HSE06 run on rutile SnO2 [P42/mnm], vacancy of Sn, charge -3, spin 1/2, about C1 symmetry, nucleus: Sn with 6 O at 1.96 to 2.11 Å, 3.84 Å from the atom with the most spin (remark: the isotropic part lacks core polarization) finished: Fermi contact term of the ¹¹⁹Sn hyperfine interaction = 12.1 MHz, anisotropic ¹¹⁹Sn hyperfine coupling constant b (A∥ = a + 2b) = -0.50 MHz